Simulation summary

1. LuCu2Si2 (I4/mmm): r2SCAN lattice constant a 3.885 Å, lattice constant c 9.947 Å, density 7.924 g/cm³, mean distance to the nearest neighbour 2.462 Å, shortest distance between two atoms 2.309 Å [lab value: a = 3.907, c = 9.995 Å (ThCr2Si2 type, powder, 300 K, X-ray diffraction)]